- RbNaHgF<sub>6</sub> in P312, trigonal: r2SCAN+SOC ΔE<sub>f</sub> -1.90 eV atom⁻¹
- B2NP in Pmn21: GGA-PBEsol ΔE<sub>f</sub> -0.42 eV atom⁻¹
- BeMg3O4 in I-42m: r²SCAN ΔE<sub>f</sub> -2.79 eV atom⁻¹
- Y<sub>2</sub>Sc<sub>6</sub>O in Fm-3m, cubic: r²SCAN ΔE<sub>f</sub> -0.59 eV atom⁻¹